DFT results

- freestanding (001)-oriented rutile GeO2 (P42/mnm) film 9 cation layers thick, nothing adsorbed on either face: r2SCAN+rVV10 (remark: this method missed its lab check) percentage change from bulk in the separation of cation layers 1 and 2 (labelled from the surface inwards, mean of upper and lower faces) -25.7 %, percentage change from bulk in the separation of cation layers 2 and 3 (labelled from the surface inwards, mean of upper and lower faces) 16.1 %, percentage change from bulk in the separation of cation layers 3 and 4 (labelled from the surface inwards, mean of upper and lower faces) -6.6 %, percentage change from bulk in the separation of cation layers 4 and 5 (labelled from the surface inwards, mean of upper and lower faces) 2.2 %
- CHNCH(ads) on IrAl(110) with Al/Ir termination: rev-vdW-DF2 d_min(C–Ir), adsorbate C to surface Ir 1.99 angstrom, C–H bond distance in the adsorbate 1.10 angstrom, C–N bond distance in the adsorbate 1.33 angstrom